Simulation summary

formula  space group  system  functional  remark  surface energy γ [J/m2]  lab value
nickel disulfide (NiS₂)  Pnma  (001) slab, 11.1 Å film  PET-OMat-S (machine-learned potential)  -  0.34  -
CoPtSi₂  Pmn2₁  (100) slab, 10.3 Å film  r2SCAN  doubtful: it includes the strain energy of another functional's geometry  2.10  -
CaF2  Fm-3m  (111) surface, 15.7 Å film  PBEsol  doubtful: it includes the strain energy of another functional's geometry  0.43  surface energy = 0.45 J/m² (single crystal, (111) face, low temperature, cleavage)
WMoSi₄  Cmmm  (010) slab, 11.7 Å film  SevenNet-l3i5 (machine-learned potential)  -  1.74  -
CoAg  P-6m2  (11-20) surface, 6.6 Å film  SevenNet-l3i5 (machine-learned potential)  -  1.09  -
PdMg₃  Pm-3m  (111) slab, 9.6 Å film  EAM (force field)  -  0.57  -
VW₃  Cmmm  (010) slab, 11.1 Å film  PET-MAD-S 1.6 (machine-learned potential)  -  3.42  -
orthorhombic perovskite strontium zirconate  Pnma  (100) slab, 11.6 Å film  rigid-ion Morse (force field)  -  1.88  -
PbZnSSe  P3m1  (11-20) slab, 3.9 Å film  PBEsol  doubtful: it includes the strain energy of another functional's geometry  0.19  -
Zn₅S₃Se₂  R3m  (11-20) slab, 7.6 Å film  LDA  -  0.54  -
Ti₂SeS  Imm2  (100) slab, 10.0 Å film  PET-OMAD-S (machine-learned potential)  -  1.51  -
WZ indium phosphide  -  (10-10) slab, 14.5 Å film  PET-MAD-S 1.6 (machine-learned potential)  -  0.64  InP (F-43m): surface energy = 0.86 J/m² ((110) face, fracture surface energy)
NaInSe2  R-3m  (11-20) surface, 7.9 Å film  vdW-DF  doubtful: it includes the strain energy of another functional's geometry  0.28  -
TiPdSi₂  P2₁/m  (010) slab, 7.1 Å film  PBEsol  doubtful: it includes the strain energy of another functional's geometry  1.60  -
TiCu  P-6m2  (11-20) slab, 5.4 Å film  PBEsol  doubtful: it includes the strain energy of another functional's geometry  1.76  -
NbW₂  I4/mmm  (001) slab, 9.7 Å film  PBE  -  4.33  -
PdNiGe2  Pmc21  (010) surface, 17.8 Å film  PBE  doubtful: it includes the strain energy of another functional's geometry  1.35  -
HfTaC₂  P4/mmm  (110) slab, 9.0 Å film  PET-OMat-S (machine-learned potential)  -  1.40  -
InGaN₂  Pmn2₁  (100) slab, 10.0 Å film  PBEsol  -  1.41  -
Pb₂STe  C2/m  (010) slab, 17.6 Å film  PBE  doubtful: it includes the strain energy of another functional's geometry  0.19  -
RhAl₃  P4/mmm  (110) slab, 6.0 Å film  LDA  doubtful: it includes the strain energy of another functional's geometry  1.69  -
GaAlSb₂  Cm  (010) slab, 4.4 Å film  PET-MAD-S 1.6 (machine-learned potential)  -  0.52  -
gamma-tellurium dioxide  P2₁2₁2₁  (010) slab, 5.1 Å film  PBE  -  0.29  -
CoNiSi₄  C2/m  (100) slab, 18.5 Å film  r2SCAN+rVV10  doubtful: it includes the strain energy of another functional's geometry  1.71  -
In2AsSb  R3m  (11-20) surface, 11.2 Å film  PBEsol  -  0.44  -
Ta3GeSi5  C2  (001) surface, 19.8 Å film  PET-MAD-S 1.6 (machine-learned potential)  -  2.30  -
MnFeNi₂  Pmmm  (110) slab, 6.3 Å film  PBE  -  1.87  -
MgZnO₂  P3m1  (11-20) slab, 4.9 Å film  PBEsol  -  1.26  -
monoclinic sodium azide  -  (100) slab, 8.9 Å film  optB86b-vdW  doubtful: it includes the strain energy of another functional's geometry  0.28  -
double perovskite barium yttrium tantalate  Fm-3m  (110) slab, 6.0 Å film  r2SCAN  -  1.42  -
Pb2SSe  R-3m  (11-20) surface, 6.4 Å film  revPBE  doubtful: it includes the strain energy of another functional's geometry  0.45  -
VNbS₄  Cmmm  (100) slab, 16.4 Å film  PBE  doubtful: it includes the strain energy of another functional's geometry  0.29  -